First-principles data

1. the reaction Ru(CH2CHCH2)2(cod)* → Ru(CH2CHCH2)(CH2CHCH)(cod)* + H* on Ru(0001) precovered with 7.5 NH per nm², 1.59 nm² cell, cod: 1,5-cyclooctadiene: RPBE//rev-vdW-DF2 (remark: the layer has a lower arrangement that the search missed; the reactant is unbound in this method, so this means little) transition-state energy relative to the adsorbed reactant 1.17 eV